Calculated properties

Formula; Space group; Case; Theory; Remark; Result; measured
NaCdBi; Pnma; (112) surface; r2SCAN+rVV10; -; work function 3.88 eV; -
Th5GeSe4; I4/m; -; r²SCAN; -; "density 9.63 g/cm³; energy above competing phases -2 meV/atom; cohesive energy 5.97 eV/atom; states at Fermi level 0.69 per eV per atom"; -
8H-silicon carbide; -; temperature: 300, carriers: holes, doping: 19; AMSET in r2SCAN; -; Seebeck coefficient with 10¹⁹ holes per cm³ at 300 K by AMSET 411 μV/K; -
tetragonal Al2CS; No. 122; -; r2SCAN+rVV10; -; volume 15.1 Å³/atom; -
rhombohedral LuZnFeO4; No. 160; -; r2SCAN+U; -; volume 12.2 Å³/atom; -
monoclinic CuCdGaS3; No. 8; -; r²SCAN; -; energy of the cheapest swap of two unlike atoms 0.26 eV; -
(11-1) monoclinic AlRuO4 surface; No. 14; -; r²SCAN; -; ionization energy 6.94 eV; -
LaGaAl3; I4mm; -; r²SCAN; -; volume 20.7 Å³/atom; -
tilasite (CaMg(AsO4)F); -; -; r²SCAN; -; "density 3.80 g/cm³; energy above competing phases -30 meV/atom; cohesive energy 5.09 eV/atom"; density 3.77 g/cm³ (tilasite, measured specific gravity)
(210) monoclinic Ni3PtSi4 surface; No. 11; nonmagnetic calculation; r²SCAN; -; work function 5.19 eV; -
trigonal CaZn2P2; No. 164; -; evGW0; -; calculated band gap 1.87 eV; -
MnP-type PtGe; Pnma; (001) surface; r2SCAN+rVV10; -; surface energy 1.40 J/m2; -
(103) orthorhombic YCu2Al5 surface; No. 71; slab: large; RPBE; -; adsorption energy of OH by RPBE -1.01 eV; -
CaLaMgTaO6; P21; (001) surface, against: GaAs; HSE06, as a correction to r2SCAN+rVV10; "from the mean of two faces 0.7 eV apart; about 1.1 eV more on a face of like energy"; "ionisation energy by HSE06 6.51 eV; electron affinity by HSE06 0.48 eV"; -
(012) orthorhombic YMg10Ag2 surface; No. 69; -; r²SCAN; -; surface energy 0.90 J/m2; -
Hf2Ta2Al3; P6/mmm; (10-12) surface; r²SCAN; -; surface energy 2.36 J/m2; -
Fe2WO6; Pbcn; (010) surface; r2SCAN+U+rVV10; -; ionization energy 6.40 eV; -
orthorhombic Sc3CuN; No. 74; -; r²SCAN; -; calculated band gap 0.00 eV; -
hexagonal IrSb; No. 194; -; r2SCAN+rVV10; -; bulk modulus 185 GPa; -
monoclinic Sr23CuSn4O32; No. 10; -; r2SCANh; the magnetic order is undecided; net magnetic moment 0.02 μB/atom; -
orthorhombic Hf3Co8Cu; No. 63; -; r²SCAN; -; "root-mean-square Fermi velocity 2.18 10⁵ m/s; plasma frequency along a 2.64 eV; plasma frequency along b 2.15 eV; plasma frequency along c 2.80 eV"; -
cubic AlTi3N4; No. 221; -; r2SCAN+rVV10; -; "shear modulus 205 GPa; Young's modulus 497 GPa"; -
monoclinic Cu2ZnSnTe2Se2; No. 5; -; HSE; -; formation energy -0.42 eV/atom; -
monoclinic La2W3O12 (lanthanum(III) tungstate); No. 15; -; HSE; -; "calculated least direct gap 5.47 eV; calculated band gap with spin-orbit coupling 5.36 eV; density 6.50 g/cm³; energy above competing phases -19 meV/atom"; density 6570 kg/m³